Simulation summary

CoIn5 [I4/mcm] | WC | near-Fermi-level density of states (DOS, window half-width ≈ 0.4 eV) 0.530 states/eV per atom
rhombohedral Mo1 P3 Ta1 W1 [R3], Cr substituting for W, 1-in-4 replacement | DFT (r2SCAN) | near-Fermi-level density of states (DOS, window half-width ≈ 0.4 eV) 0.461 states/eV per atom
orthorhombic Np1 Pt1 [Cmcm], (010) surface plane, d_slab = 15.4 Å | DFT (LDA) | surface formation energy 1.4 J m⁻²
Hf3C2 [R-3m], (11-20) surface, 4.9 Å film | DFT (r2SCAN) | near-Fermi-level density of states (DOS, window half-width ≈ 0.2 eV) 0.579 states/eV per atom
1T-vanadium disulfide, C substituting for S, 1-in-18 replacement | r²SCAN+D3(BJ) | near-Fermi-level density of states (DOS, window half-width ≈ 0.4 eV) 0.411 states/eV per atom | spin polarization P close to the Fermi level 65.00 % | total magnetic moment per cell 7.041 μB | largest atomic spin magnetic moment 1.128 μB
Cu2CdIn2Se5 [Cm] | DFT-PBEsol | V/N 25 A^3/atom
orthorhombic K2 O2 Pd1 [Cmc2_1], neutral interstitial Li, 30 atoms per supercell | MS-B86bl | total magnetic moment per cell 1 μB | largest atomic spin magnetic moment 0.643 μB
tetragonal Ge1 Ru2 Si1 Y1 [I4mm], (100) surface plane, d_slab = 4.2 Å | r²SCAN+rVV10 | near-Fermi-level density of states (DOS, window half-width ≈ 0.2 eV) 0.836 states/eV per atom
monoclinic O8 Pb2 Ti3 [C2/m], (110) surface plane, d_slab = 10.6 Å | DFT-PBEsol | VBM depth below vacuum 5.5 eV
rhombohedral Bi1 Ca2 O6 Sn1 [R3], neutral Bi-on-Ca antisite defect (site 1 of 2), 30 atoms per supercell | DFT-PBEsol | near-Fermi-level density of states (DOS, window half-width ≈ 0.4 eV) 0.146 states/eV per atom
BeCd4Se5 [I-4] | DFT-PBEsol | heat of formation -0.6 eV atom⁻¹
monoclinic Be1 Hg2 Se1 Te3 Zn1 [Pm] | SCAN+rVV10 | CBM effective mass 0.07 m_0
tetragonal Ir1 Nb1 Sr1 [P4/nmm], W substituting for Nb, 1-in-8 replacement | r²SCAN+SOC | substitution energy E_sub 0.9 eV
monoclinic Nb2 Se6 Ti1 [C2/m], 2D form, 2-layer stack | r²SCAN+D3(BJ) | E_vac − EF 5.2 eV
rhombohedral Co1 I3 [R-3], 2D form, 1-layer slab | hybrid DFT (HSE06) (remark: doubtful: it includes the strain energy of another functional's geometry) | heat of formation -0.4 eV atom⁻¹
orthorhombic N5 Nb7 Ta1 [Amm2], neutral missing Nb atom (site 2 of 4), pure-element reservoirs, 26-atom supercell | PET-OMat-S (machine-learned potential) | E_f 1.5 eV